compound; symmetry; system; functional; remark; result; measured
rhombohedral NaTlBa2Br6; R3; -; PET-OMat-S (machine-learned potential); without LO-TO splitting; highest Γ-point phonon frequency 124 cm⁻¹; -
trigonal TiHfPtSe6; P312; -; r²SCAN+rVV10; -; conduction-band effective mass 1.10 mₑ; -
monoclinic Na4AuBr2Cl; P2/m; -; DFT (r2SCAN); -; "cell parameter a 7.192 Å; unit cell dimension b 4.128 Å; lattice constant c 7.258 Å; calculated density 3.954 g/cc; ⟨dNN⟩ 2.912 Å; interaxial angle β in the conventional cell 109.3 deg"; -
9R-barium ruthenate; R-3m; shear strain of +1.8% between the [1-100] and [11-20] directions; DFT (PBEsol); -; "DOS within ~0.4 eV of EF 0.589 states/eV per atom; strain energy Es 0.724 meV/atom; tangential stress 0.944 GPa"; -
monoclinic ordered Ba2Si0.5Ge0.5S2Se2; Pm; -; DFT (r2SCAN); -; εs 12; -
tetragonal SrMgZrPt2; I-4m2; lattice parameters set to SrMgTiPt2 values; hybrid DFT (HSE06); -; calculated band gap Eg 0.0 eV; -
rhombohedral LiFeZrSnO6; R3; -; DFT (PBEsol); not the ground state; conduction-band effective mass 2.83 mₑ; -
Hf3NbCN3; Immm; -; PET-MAD-S 1.6 (machine-learned potential); -; atomic volume 12 Å3/atom; -
trigonal Ba2SrSb2; P-3m1; -; PET-MAD-S 1.6 (machine-learned potential); -; incompressibility 29 GPa; -
CaScPO; Pmma; -; SG4; -; atomic volume 19 Å3/atom; -
orthorhombic Pt5Al3; Cmmm; -; hybrid DFT (HSE06); -; DOS within ~0.2 eV of EF 0.249 states/eV per atom; -
monoclinic ordered Cd0.4Zn0.6O; Cm; -; r²SCAN+D4+SOC; -; calculated band gap Eg 0.5 eV; Cd0.4Zn0.6O (alloy, wurtzite, P63mc): optical gap 2.95 eV (direct, electrodeposited polycrystalline film, optical transmission)
tetragonal FeMn4; I4/m; -; DFT (r2SCAN); "not the ground state; doubtful"; incompressibility 311 GPa; -
AgTlGeF6; P312; -; DFT (r2SCAN); -; wavenumber of the lowest-lying optical phonon at the Brillouin zone centre (negative if imaginary) -25.31 cm⁻¹; -
tetragonal ordered Mg0.5Hg0.5S; I-42d; -; hybrid DFT (HSE06); -; calculated lowest direct band-gap energy E_dir 2.282 eV; -
Ba2AlTaO6; Fm-3m; -; DFT (PBEsol); -; ΔHf -3.1 eV per atom; -
TiCr2; Fd-3m; +3.38% shear strain between [001] and [110]; DFT (PBEsol); -; "DOS within ~0.2 eV of EF 0.542 states/eV per atom; strain energy Es 3.725 meV/atom; tangential stress 2.794 GPa"; -
monoclinic Sc4Pb3Ge; Cm; -; DFT (r2SCAN); -; ΔHf -0.5 eV per atom; -
V2MoO8; Cmm2; -1.5% uniaxial strain along [010]; DFT (r2SCAN); -; "wavenumber of the lowest-lying optical phonon at the Brillouin zone centre (negative if imaginary) -171.1 cm⁻¹; direction-averaged optical dielectric constant 5.512; directionally averaged long-wavelength refractive index 2.348"; -
SrVF6; R-3m; +2% biaxial strain in the (11-20) plane; DFT (r2SCAN); -; net magnetization 0.1 μ_B/atom; -
tetragonal Ag2HgSiTe4; I-42m; -; DFT (PBEsol); -; ΔHf -0.1 eV per atom; -
Cu2ZnTiS4; I-42m; -; PBEsol+DMFT; -; "maximum long-time d-shell magnetic moment in the paramagnetic phase 0.000 μB; largest instantaneous d-electron local moment 1.471 μB"; -
Zn3Al; C2/m; -2% biaxial strain in the (010) plane; r²SCAN+D4; -; "DOS within ~0.2 eV of EF 0.257 states/eV per atom; Fermi-surface average of vF 14.03 10⁵ m/s"; -
hexagonal Be5Ti; P6/mmm; -; optPBE-vdW; -; atomic volume 10 Å3/atom; -